Computed values

| Crystal | Space group | System | Theory | Remark | Result |
|---|---|---|---|---|---|
| MgZnO2(010) surface | Pmc21 | terminated by ZnO over MgO | r²SCAN | - | surface formation energy 1.16 J m-2 |
| CaCu3O4(100) surface | Pm-3n | terminated by a half layer of CaCu2 over CuO4 | r²SCAN | - | WF 2.97 eV |
| Al4Sb3As(210) surface | P-43m | terminated by a half layer of SbAs over Al, from the bulk band edges | r2SCAN+rVV10 | - | conduction band minimum below the vacuum level 4.21 eV |
| Co0.75Mn0.25Sn2 | I4/mcm | random-alloy phase | r²SCAN | - | average sphere-integrated spin moment magnitude per Co atom 0.92 μB; average sphere-integrated spin moment magnitude per Mn atom 3.38 μB |
| BiSe2 | C2/m | F on Se's site, site 4i at 0.35 0 0.39 | r2SCAN+rVV10 with HSE06 band edges | - | trap level Et − Ev (+/0) 1.03 eV; trap depth Ec − Et (+/0) 0.00 eV |
| Cd4ZnTe5 | R3m | antisite Te on the Cd sublattice (Te(Cd)), site at 0 0 0.2, multiplicity 3, Wyckoff letter a | r2SCAN+rVV10 with HSE06 band edges | - | unpaired-spin count for q = +2 0.00; unpaired-spin count for q = +1 1; unpaired-spin count for q = 0 0.00; unpaired-spin count for q = -1 1; unpaired-spin count for q = -2 0.00 |
| Pd2HfIn | Fm-3m | (100) surface, ending in half a plane of Pd over HfIn | r²SCAN | - | surface formation energy 1.81 J m-2 |
| AgAsTeO6 | P-31c | Si on As's site | r2SCAN with HSE06 band edges | further charges may be stable | 300 K emission peak width (FWHM) for capture of a CBM electron by the 0 charge state 0.34 eV |
| zinc-blende GaAs | F-43m | B on Ga's site next to Te on As's site | r²SCAN | - | pair binding energy (isolated defects minus complex) for B(Ga)^{×} + Te(As)^{•} ⇌ (B(Ga)–Te(As))^{•} 0.02 eV |
| CuHgSeBr | Pmma | interstitial H (H(i)) | r2SCAN+rVV10 with HSE06 band edges | - | photoluminescence linewidth at 300 K for recombination of a valence-band hole with the defect in charge state -1 0.26 eV |
| CaMn2P2(103) surface | I4/mmm | terminated by Mn over P, from the bulk band edges | HSE | - | conduction band minimum below the vacuum level 3.23 eV |
| beta-Ca2SiO4 | - | F dopant on an O site (F(O)), Wyckoff position 4e (0.28, 0.51, 0.06), at the chemical potential limit most favorable to the defect | r2SCAN with HSE06 band edges | - | formation energy for EF in the middle of the band gap 0.41 eV |
| BaGaF5 | P212121 | Sn dopant on a Ga site (Sn(Ga)) | HSE | - | trap level Et − Ev (+/−) 5.81 eV; trap depth Ec − Et (+/−) 2.73 eV |
| Y2Si4CN6 | P21/c | (010) surface, ending in Si over 2 N, from the bulk band edges | r²SCAN | - | conduction band minimum below the vacuum level 0.64 eV |
| SrSc2Se4(001) surface | Pnma | terminated by Se over Sr | r2SCAN+rVV10 | - | vertical relaxation of surface selenium (negative towards the centre of the slab) 0.03 Å |
| PrErH2Cl4 | P-6m2 | interstitial Er (Er(i)) | r2SCAN+rVV10 with HSE06 band edges | further charges may be stable | number of unpaired electrons outside 4f shells in charge state +3 0.00; number of unpaired electrons outside 4f shells in charge state +2 1; number of unpaired electrons outside 4f shells in charge state +1 0.00 |
| Ca5Sn2As6 | Pbam | interstitial As (As(i)), optimal growth conditions for forming the defect | r2SCAN+rVV10 with HSE06 band edges | - | formation energy for EF in the middle of the band gap 1.23 eV |
| CsTl | Fddd | (001) surface, ending in Cs over Cs and 2 Tl, from the bulk band edges | r²SCAN | - | conduction band minimum below the vacuum level 1.38 eV |
| vlodavetsite (Ca2Al(SO4)2ClF2·4H2O) | - | (001) surface, terminated by F over 4 H, from the bulk band edges | HSE | - | conduction band minimum below the vacuum level 2.15 eV |
| zinc-blende SiGe | F-43m | Sb on Si's site next to a vacancy of Si, an ordered alloy | HSE | Sb_Si–v_Si(-2) can rearrange into a lower defect; Sb_Si–v_Si can rearrange into a lower defect | pair binding energy (isolated defects minus complex) for Fermi energy at the conduction band edge 1.10 eV |
| Bi2(SeO3)3 | P21/c | interstitial Li (Li(i)) | r2SCAN with HSE06 band edges | further charges may be stable | 0–0 transition energy for hole capture starting from charge state 0 3.21 eV; relaxation energy for hole capture in charge state 0 2.00 eV; ⟨ħω⟩ (h⁺ capture, initial q = 0) 37 meV; Huang–Rhys factor S (lower bound, hole capture, q = 0) 53.8; classical NMP hole-capture barrier (initial charge state 0) 0.18 eV; Eem (radiative h⁺ capture, initial charge 0) 1.21 eV |
| Sm(SeO3)Cl | #62 | magnesium-for-samarium substitution | HSE | further charges may be stable; 4f levels left out | trap level Et − Ev (0/−) 0.81 eV; trap depth Ec − Et (0/−) 5.23 eV |
| chalcopyrite CdSiAs2 | I-42d | neutral Si vacancy, Si-rich | r²SCAN | - | change in net magnetisation 0.0 μB |
| cubic ZnS | - | Zn vacancy defect next to a Cl dopant on a S site (Vac(Zn)–Cl(S)) | HSE | - | pair binding energy (isolated defects minus complex) for Cl(S)^{•} + Vac(Zn)′′ ⇌ (Cl(S)–Vac(Zn))′ 1.49 eV |